First-principles data

1. Bi2Sb2STe5 (Cm): PBE0 theoretical largest energy gap near the Fermi level 1.313 eV, theoretical highest occupied to lowest unoccupied eigenvalue gap 1.313 eV